compound; space group; system; measured; method; result
Zr3Re2OsSi2B; Amm2; -; -; DFT-r2SCAN; "shear modulus 143 GPa; Young's modulus 355 GPa"
BaIn2O4; P21/c; (11-1) surface; -; DFT-r2SCAN; surface energy 1.06 J/m2
(001) KPtGa4Ge2 surface; P4/mmm; -; -; r2SCAN+rVV10; surface energy 0.55 J/m2
Lu2Sn2O7; Fd-3m; -; -; DFT-r2SCAN; bulk modulus 192 GPa
K3SbO; Cm; interstitial H; -; the study of a defect (r2SCAN+rVV10, against HSE06's band edges); defect's formation energy in mid-gap, under the growth that favours it 0.86 eV
YInTe2; R-3m; carriers: both; -; DFT-HSE06; "electron mass in HSE06, in the lightest direction 0.37 mₑ; electron mass in HSE06, in the heaviest direction 2.52 mₑ; assured density-of-states mass of the electrons in HSE06 2.22 mₑ; complexity factor of the electrons in HSE06 8.8; assured complexity factor of the electrons in HSE06 8.8; least vertical distance from the electrons' band to the next, near its edge, in HSE06 0.47 eV"
TlBi4V5W4O32; P1; -; -; DFT-HSE06; "calculated least direct gap 2.51 eV; calculated band gap with spin-orbit coupling 2.00 eV"
La2W2O9; P-1; -; -; DFT-HSE06; net moment 0.00 μB/atom
GaAsO4 (gallium arsenate); Imma; -; GaAsO4 (P3121): formation enthalpy -240.6 kcal/mol (298 K); r2SCAN+rVV10; energy of formation -1.62 eV/atom
BeAl2SiN4; I-42m; -; -; DFT-HSE06; "calculated least direct gap 4.69 eV; density 3.26 g/cm³; energy above competing phases 53 meV/atom"
BaCuO2 (barium cuprate); P42/mmc; -; -; r2SCAN+U, quasi-harmonic to first order; thermal expansion along c at 300 K by r2SCAN+U 11.1 10⁻⁶/K
ZnAlBO4; Pnma; fluorine at an interstitial site; -; r2SCAN, against HSE06's band edges; "defect's donor level, below the conduction-band bottom 5.04 eV; defect's acceptor level, above the valence-band top 1.28 eV; defect's deepest level, from the nearer band edge 1.28 eV"